monoclinic ZrO$_2$, Cl$_{\mathrm{O}}$-Al$_{\mathrm{Zr}}$ associate, charge -1, spin 1/2, on the O site with 3 Zr at a mean 2.09 Å, about C1 symmetry, nucleus: Zr with 6 O at 2.11 to 2.29 Å and 1 Cl at 2.52 Å, with the most spin by PBEsol on HSE06 geometries (remark: hardly checked against measurements for such a metal; much of the isotropic part may be the PAW potential's error; the isotropic part is numerically unsure by about 3 MHz; the orbital term is left out, and may be large; the isotropic part lacks core polarization) => ⁹¹Zr isotropic hyperfine coupling constant 33.4 MHz